DFT results

We ran r²SCAN on monoclinic Ca$_3$Au$_2$Zn$_4$ [C2/m] and found that its E$_f$ is -0.5 eV/atom.